PBEsol on HSE06 geometries predicts that Ga_Zr in monoclinic O2Zr [P21/c] (charge +1, spin 1, about C1 symmetry, nucleus: O with 1 Ga at 2.13 Å and 2 Zr at 2.28 to 2.36 Å, with the most spin) (remark: a lower, rearranged state exists) has an isotropic ¹⁷O hyperfine constant A_iso of -11.4 MHz, a ¹⁷O anisotropic HFCC A_aniso (A∥ = A_iso + 2A_aniso) of -43.1 MHz, an electric quadrupole interaction constant eQV_zz/h of O-17 of -8.35 MHz and a Voronoi spin population of the atom of 0.636 electrons.
PBEsol on HSE06 geometries gives Li on Ga's site next to interstitial Li in beta-Ga2O3 [C2/m] (charge 0, spin 1/2, on the Ga site with 4 O at a mean 1.84 Å, about C1 symmetry, nucleus: O with 2 Ga at 1.88 to 2.00 Å and 1 Li at 1.90 Å, with the most spin) (remark: a lower, rearranged state exists) an isotropic ¹⁷O hyperfine constant A_iso of -34.2 MHz, a ¹⁷O anisotropic HFCC A_aniso (A∥ = A_iso + 2A_aniso) of -87.0 MHz, an electric quadrupole interaction constant eQV_zz/h of O-17 of -7.18 MHz and a Voronoi spin population of the atom of 0.572 electrons.
HSE06 predicts that the Ti_Hf-Li_i associate in baddeleyite-type HfO2 (charge 0, spin 1/2, about C1 symmetry, nucleus: O with 1 Li at 2.07 Å, 3 Hf at 2.17 to 2.25 Å and 1 Ti at 2.24 Å, 2.24 Å from the atom with the most spin) has an isotropic ¹⁷O hyperfine constant A_iso of 1.95 MHz, a ¹⁷O anisotropic HFCC A_aniso (A∥ = A_iso + 2A_aniso) of -1.92 MHz, an electric quadrupole interaction constant eQV_zz/h of O-17 of 0.85 MHz, a quadrupole asymmetry parameter of 0.25, a Voronoi spin population of the atom of 0.011 electrons and a local p-channel spin population (PAW-sphere projection) of 0.001 electrons.
DD-PBE0 on HSE06 geometries predicts that Ga on Al's site next to Zr on Al's site in alpha-Al2O3 [R-3c] (charge 0, spin 1/2, about C1 symmetry, nucleus: O with 3 Al at 1.80 to 1.96 Å and 1 Zr at 2.07 Å, 2.07 Å from the atom with the most spin) (remark: this charge is never the stable one) has an isotropic ¹⁷O hyperfine constant A_iso of -0.99 MHz, a ¹⁷O anisotropic HFCC A_aniso (A∥ = A_iso + 2A_aniso) of -6.16 MHz, an electric quadrupole interaction constant eQV_zz/h of O-17 of 2.33 MHz and a Voronoi spin population of the atom of 0.066 electrons.
r²SCAN on HSE06 geometries predicts that the Hf_Si-O_i associate in quartz (O2Si) [P3221] (charge +2, spin 1, about C1 symmetry, nucleus: O with 1 O at 1.22 Å and 1 Si at 1.90 Å, 1.22 Å from the atom with the most spin) (remark: in a test radical the isotropic part was over 25% off the all-electron value) has an isotropic ¹⁷O hyperfine constant A_iso of -58.1 MHz and a ¹⁷O anisotropic HFCC A_aniso (A∥ = A_iso + 2A_aniso) of 32.8 MHz.
HSE06 gives the Mg_Hf-Va_O associate in HfO4Zr [Pc] (polar orthorhombic phase, Hf and Zr in alternate (001) planes, charge -1, spin 1/2, on the O site with 2 Hf and 1 Zr at a mean 2.11 Å, about C1 symmetry, nucleus: O with 2 Hf at 2.09 to 2.33 Å and 2 Zr at 2.16 to 2.23 Å, 2.23 Å from the atom with the most spin) an isotropic ¹⁷O hyperfine constant A_iso of -13.7 MHz, a ¹⁷O anisotropic HFCC A_aniso (A∥ = A_iso + 2A_aniso) of -4.29 MHz, an electric quadrupole interaction constant eQV_zz/h of O-17 of -1.05 MHz, a quadrupole asymmetry parameter of 0.88, a Voronoi spin population of the atom of 0.072 electrons and a s contribution to the site's PAW-sphere spin magnetisation of 0.002 electrons.
HSE06 gives the N_O-S_O associate in OZn (charge 0, spin 1/2, about Cs symmetry, nucleus: O with 4 Zn at 1.97 to 1.99 Å, 3.13 Å from the atom with the most spin, mean of 2 alike) an isotropic ¹⁷O hyperfine constant A_iso of -9.48 MHz, a ¹⁷O anisotropic HFCC A_aniso (A∥ = A_iso + 2A_aniso) of -4.90 MHz, an electric quadrupole interaction constant eQV_zz/h of O-17 of -0.21 MHz, a quadrupole asymmetry parameter of 0.50, a Voronoi spin population of the atom of 0.027 electrons and a s contribution to the site's PAW-sphere spin magnetisation of 0.001 electrons.
DD-PBE0 on HSE06 geometries gives the Ga_Mg-N_O associate in MgO (charge +1, spin 1/2, about C2v symmetry, nucleus: O with 6 Mg at 2.10 to 2.14 Å, 2.92 Å from the atom with the most spin, mean of 2 alike) an isotropic ¹⁷O hyperfine constant A_iso of -12.4 MHz, a ¹⁷O anisotropic HFCC A_aniso (A∥ = A_iso + 2A_aniso) of -7.61 MHz, an electric quadrupole interaction constant eQV_zz/h of O-17 of -0.81 MHz and a Voronoi spin population of the atom of 0.043 electrons.
PBEsol on HSE06 geometries predicts that Mn_Sn in rutile O2Sn (charge +1, spin 2, about C2v symmetry, nucleus: O with 1 Mn at 1.92 Å and 2 Sn at 2.09 to 2.11 Å, 1.92 Å from the atom with the most spin, mean of 4 alike) has an isotropic ¹⁷O hyperfine constant A_iso of -0.79 MHz, a ¹⁷O anisotropic HFCC A_aniso (A∥ = A_iso + 2A_aniso) of -4.42 MHz, an electric quadrupole interaction constant eQV_zz/h of O-17 of 5.53 MHz and a Voronoi spin population of the atom of 0.090 electrons.
r²SCAN on HSE06 geometries predicts that the N_O-Si_Hf associate in zircon-type HfO4Si (charge -2, spin 1/2, about C1 symmetry, nucleus: O with 2 Si at 1.64 to 1.77 Å and 1 Hf at 2.31 Å, 1.77 Å from the atom with the most spin) (remark: in a test radical the isotropic part was over 25% off the all-electron value) has an isotropic ¹⁷O hyperfine constant A_iso of -85.3 MHz and a ¹⁷O anisotropic HFCC A_aniso (A∥ = A_iso + 2A_aniso) of -7.28 MHz.
r²SCAN on HSE06 geometries gives vanadium incorporated on the In sublattice in bixbyite In2O3 [Ia-3] (charge 0, spin 1, on the In site with 6 O at a mean 2.19 Å, about C2 symmetry, nucleus: O with 1 V at 2.07 Å and 3 In at 2.17 to 2.25 Å, 2.07 Å from the atom with the most spin, mean of 2 alike) (remark: in a test radical the isotropic part was over 25% off the all-electron value) an isotropic ¹⁷O hyperfine constant A_iso of 0.36 MHz and a ¹⁷O anisotropic HFCC A_aniso (A∥ = A_iso + 2A_aniso) of 1.16 MHz.
r²SCAN on HSE06 geometries gives the Al_Ge-Si_Ge associate in rutile GeO2 [P42/mnm] (charge 0, spin 1/2, about Cs symmetry, nucleus: O with 3 Ge at 1.89 to 1.90 Å, 2.7 Å from the atom with the most spin, mean of 2 alike) (remark: in a test radical the isotropic part was over 25% off the all-electron value) an isotropic ¹⁷O hyperfine constant A_iso of -2.49 MHz and a ¹⁷O anisotropic HFCC A_aniso (A∥ = A_iso + 2A_aniso) of -4.80 MHz.